Computed values

Calculations on Mo2MgO4 (space group Fd-3m) (temperature: 300, mass of: Mg, mass: 200.0) with Boltzmann equation in r²SCAN+U, with Mg's mass set to 200 (remark: without scattering by spins) yield a r2SCAN+U phonon thermal conductivity in the b direction at room temperature from the Boltzmann transport equation with one element's atomic mass changed of 19.87 W/(m·K) and a lattice thermal conductivity along the c axis at room temperature (BTE, r2SCAN+U, one element's mass altered) of 19.87 W/(m·K).

With Boltzmann equation in r²SCAN+U, with As's mass set to 31, we obtain for BaCuAsO4F (space group P212121) (temperature: 300, mass of: As, mass: 31.0) (remark: without scattering by spins) a r2SCAN+U phonon thermal conductivity in the b direction at room temperature from the Boltzmann transport equation with one element's atomic mass changed of 1.56 W/(m·K) and a lattice thermal conductivity along the c axis at room temperature (BTE, r2SCAN+U, one element's mass altered) of 1.52 W/(m·K).

Calculations on MnTeO3 (space group Pnma) (temperature: 300, mass of: Te, mass: 79.0) with Boltzmann equation in r²SCAN+U, with Te's mass set to 79 (remark: without scattering by spins) yield a r2SCAN+U phonon thermal conductivity in the b direction at room temperature from the Boltzmann transport equation with one element's atomic mass changed of 2.83 W/(m·K) and a lattice thermal conductivity along the c axis at room temperature (BTE, r2SCAN+U, one element's mass altered) of 2.29 W/(m·K).

With Boltzmann equation in r²SCAN+U, with Ge's mass set to 47.9, we obtain for NiGeTeO6 (space group P312) (temperature: 300, mass of: Ge, mass: 47.9) (remark: without scattering by spins) a r2SCAN+U phonon thermal conductivity in the b direction at room temperature from the Boltzmann transport equation with one element's atomic mass changed of 15.10 W/(m·K) and a lattice thermal conductivity along the c axis at room temperature (BTE, r2SCAN+U, one element's mass altered) of 10.41 W/(m·K).

Calculations on Ni2SiO4 spinel (temperature: 300, mass of: Si, mass: 72.6) with Boltzmann equation in r²SCAN+U, with Si's mass set to 72.6 (remark: without scattering by spins) yield a r2SCAN+U phonon thermal conductivity in the b direction at room temperature from the Boltzmann transport equation with one element's atomic mass changed of 29.74 W/(m·K) and a lattice thermal conductivity along the c axis at room temperature (BTE, r2SCAN+U, one element's mass altered) of 29.74 W/(m·K).

With Boltzmann equation in r²SCAN+U, with Ti's mass set to 72.6, we obtain for TiNi4GeO8 (space group F-43m) (temperature: 300, mass of: Ti, mass: 72.6) (remark: without scattering by spins) a r2SCAN+U phonon thermal conductivity in the b direction at room temperature from the Boltzmann transport equation with one element's atomic mass changed of 26.45 W/(m·K) and a lattice thermal conductivity along the c axis at room temperature (BTE, r2SCAN+U, one element's mass altered) of 26.45 W/(m·K).

With Boltzmann equation in r²SCAN+U, with Ba's mass set to 28, we obtain for NiHo2BaO5 (space group Immm) (temperature: 300, mass of: Ba, mass: 28.0) (remark: without scattering by spins) a r2SCAN+U phonon thermal conductivity in the b direction at room temperature from the Boltzmann transport equation with one element's atomic mass changed of 3.52 W/(m·K) and a lattice thermal conductivity along the c axis at room temperature (BTE, r2SCAN+U, one element's mass altered) of 3.41 W/(m·K).

With Boltzmann equation in r²SCAN+U, with K's mass set to 120, we obtain for KNaMnO2 (space group C2/m) (temperature: 300, mass of: K, mass: 120.0) (remark: without scattering by spins) a r2SCAN+U phonon thermal conductivity in the b direction at room temperature from the Boltzmann transport equation with one element's atomic mass changed of 1.60 W/(m·K) and a lattice thermal conductivity along the c axis at room temperature (BTE, r2SCAN+U, one element's mass altered) of 3.42 W/(m·K).

Calculations on Cu2MgSiO5 (space group C2/m) (temperature: 300, mass of: Mg, mass: 58.7) with Boltzmann equation in r²SCAN+U, with Mg's mass set to 58.7 (remark: without scattering by spins) yield a r2SCAN+U phonon thermal conductivity in the b direction at room temperature from the Boltzmann transport equation with one element's atomic mass changed of 5.48 W/(m·K) and a lattice thermal conductivity along the c axis at room temperature (BTE, r2SCAN+U, one element's mass altered) of 9.35 W/(m·K).

With Boltzmann equation in r²SCAN+U, with Ca's mass set to 300, we obtain for Ca2V3O8 (space group C2/m) (temperature: 300, mass of: Ca, mass: 300.0) (remark: without scattering by spins) a r2SCAN+U phonon thermal conductivity in the b direction at room temperature from the Boltzmann transport equation with one element's atomic mass changed of 3.93 W/(m·K) and a lattice thermal conductivity along the c axis at room temperature (BTE, r2SCAN+U, one element's mass altered) of 4.59 W/(m·K).

Calculations on murdochite-type MnMg6O8 (temperature: 300, mass of: Mn, mass: 24.3) with Boltzmann equation in r²SCAN+U, with Mn's mass set to 24.3 (remark: without scattering by spins) yield a r2SCAN+U phonon thermal conductivity in the b direction at room temperature from the Boltzmann transport equation with one element's atomic mass changed of 17.31 W/(m·K) and a lattice thermal conductivity along the c axis at room temperature (BTE, r2SCAN+U, one element's mass altered) of 17.31 W/(m·K).

Calculations on WNiBa2O6 (space group Fm-3m) (temperature: 300, grain: 20, mass of: Ba, mass: 40.0) with Boltzmann equation in r²SCAN+U, with Ba's mass set to 40 (remark: without scattering by spins) yield a r2SCAN+U phonon thermal conductivity in the b direction at room temperature from the Boltzmann transport equation with one element's atomic mass changed of 7.37 W/(m·K), a lattice thermal conductivity along the c axis at room temperature (BTE, r2SCAN+U, one element's mass altered) of 7.37 W/(m·K) and an average lattice thermal conductivity for a grain size of 20 nm at room temperature (BTE, r2SCAN+U, atomic mass of one element changed) of 3.74 W/(m·K).

With Boltzmann equation in r²SCAN+U, with O's mass set to 32, we obtain for VO (space group Pmmn) (temperature: 300, mass of: O, mass: 32.0) (remark: without scattering by spins) a r2SCAN+U phonon thermal conductivity in the b direction at room temperature from the Boltzmann transport equation with one element's atomic mass changed of 66.81 W/(m·K) and a lattice thermal conductivity along the c axis at room temperature (BTE, r2SCAN+U, one element's mass altered) of 59.93 W/(m·K).

With Boltzmann equation in r²SCAN+U, with O's mass set to 4.9, we obtain for FeTi2O5 (space group Cmcm) (temperature: 300, mass of: O, mass: 4.9) (remark: without scattering by spins) a r2SCAN+U phonon thermal conductivity in the b direction at room temperature from the Boltzmann transport equation with one element's atomic mass changed of 11.24 W/(m·K) and a lattice thermal conductivity along the c axis at room temperature (BTE, r2SCAN+U, one element's mass altered) of 12.29 W/(m·K).

With Boltzmann equation in r²SCAN+U, with Fe's mass set to 12, we obtain for FeCu3Na4O8 (space group R-3m) (temperature: 300, mass of: Fe, mass: 12.0) (remark: without scattering by spins) a r2SCAN+U phonon thermal conductivity in the b direction at room temperature from the Boltzmann transport equation with one element's atomic mass changed of 14.52 W/(m·K) and a lattice thermal conductivity along the c axis at room temperature (BTE, r2SCAN+U, one element's mass altered) of 9.06 W/(m·K).

Calculations on MgNb4VO12 (space group P1) (temperature: 300, mass of: Nb, mass: 180.9) with Boltzmann equation in r²SCAN+U, with Nb's mass set to 180.9 (remark: without scattering by spins) yield a r2SCAN+U phonon thermal conductivity in the b direction at room temperature from the Boltzmann transport equation with one element's atomic mass changed of 7.13 W/(m·K) and a lattice thermal conductivity along the c axis at room temperature (BTE, r2SCAN+U, one element's mass altered) of 4.78 W/(m·K).

With Boltzmann equation in r²SCAN+U, with Mn's mass set to 20, we obtain for MnCa5O6 (space group C2/m) (temperature: 300, grain: 20, mass of: Mn, mass: 20.0) (remark: without scattering by spins) a r2SCAN+U phonon thermal conductivity in the b direction at room temperature from the Boltzmann transport equation with one element's atomic mass changed of 8.86 W/(m·K), a lattice thermal conductivity along the c axis at room temperature (BTE, r2SCAN+U, one element's mass altered) of 7.13 W/(m·K) and an average lattice thermal conductivity for a grain size of 20 nm at room temperature (BTE, r2SCAN+U, atomic mass of one element changed) of 4.01 W/(m·K).

Calculations on Mg2Ni2Ta2O9 (space group P-3c1) (temperature: 300, grain: 50, mass of: Ta, mass: 41.5) with Boltzmann equation in r²SCAN+U, with Ta's mass set to 41.5 (remark: without scattering by spins) yield a r2SCAN+U phonon thermal conductivity in the b direction at room temperature from the Boltzmann transport equation with one element's atomic mass changed of 8.30 W/(m·K), a lattice thermal conductivity along the c axis at room temperature (BTE, r2SCAN+U, one element's mass altered) of 8.20 W/(m·K) and an average lattice thermal conductivity for a grain size of 50 nm at room temperature (BTE, r2SCAN+U, atomic mass of one element changed) of 4.45 W/(m·K).

Calculations on Gd2TiO5 (space group Pnma) (temperature: 300, mass of: Gd, mass: 56.5) with Boltzmann equation in r²SCAN+U, with Gd's mass set to 56.5 (remark: without scattering by spins) yield a r2SCAN+U phonon thermal conductivity in the b direction at room temperature from the Boltzmann transport equation with one element's atomic mass changed of 11.61 W/(m·K) and a lattice thermal conductivity along the c axis at room temperature (BTE, r2SCAN+U, one element's mass altered) of 6.29 W/(m·K).

With Boltzmann equation in r²SCAN+U, with V's mass set to 24.3, we obtain for Mg2VO3 (space group I4/mmm) (temperature: 300, mass of: V, mass: 24.3) (remark: without scattering by spins) a r2SCAN+U phonon thermal conductivity in the b direction at room temperature from the Boltzmann transport equation with one element's atomic mass changed of 41.94 W/(m·K) and a lattice thermal conductivity along the c axis at room temperature (BTE, r2SCAN+U, one element's mass altered) of 27.68 W/(m·K).

With Boltzmann equation in r²SCAN+U, with Cl's mass set to 195, we obtain for Mn5As3O12Cl (space group P63/m) (temperature: 300, mass of: Cl, mass: 195.0) (remark: without scattering by spins) a r2SCAN+U phonon thermal conductivity in the b direction at room temperature from the Boltzmann transport equation with one element's atomic mass changed of 1.58 W/(m·K) and a lattice thermal conductivity along the c axis at room temperature (BTE, r2SCAN+U, one element's mass altered) of 3.66 W/(m·K).

Calculations on A-site-ordered perovskite Mn4Cu3YO12 (temperature: 300, mass of: Y, mass: 300.0) with Boltzmann equation in r²SCAN+U, with Y's mass set to 300 (remark: without scattering by electrons or spins; metallic, and in good metals electrons carry most of the heat; the lattice part leaves out scattering by electrons, so may be too high) yield a r2SCAN+U phonon thermal conductivity in the b direction at room temperature from the Boltzmann transport equation with one element's atomic mass changed of 5.86 W/(m·K) and a lattice thermal conductivity along the c axis at room temperature (BTE, r2SCAN+U, one element's mass altered) of 5.86 W/(m·K).

With Boltzmann equation in r²SCAN+U, with Cd's mass set to 300, we obtain for Mn3Cd2O8 (space group C2/m) (temperature: 300, mass of: Cd, mass: 300.0) (remark: without scattering by spins) a r2SCAN+U phonon thermal conductivity in the b direction at room temperature from the Boltzmann transport equation with one element's atomic mass changed of 7.91 W/(m·K) and a lattice thermal conductivity along the c axis at room temperature (BTE, r2SCAN+U, one element's mass altered) of 9.96 W/(m·K).

Calculations on Cu6GdO8Cl (space group Fm-3m) (temperature: 300, mass of: Cl, mass: 1.0) with Boltzmann equation in r²SCAN+U, with Cl's mass set to 1 (remark: without scattering by electrons or spins; metallic, and in good metals electrons carry most of the heat; the lattice part leaves out scattering by electrons, so may be too high) yield a r2SCAN+U phonon thermal conductivity in the b direction at room temperature from the Boltzmann transport equation with one element's atomic mass changed of 11.22 W/(m·K) and a lattice thermal conductivity along the c axis at room temperature (BTE, r2SCAN+U, one element's mass altered) of 11.22 W/(m·K).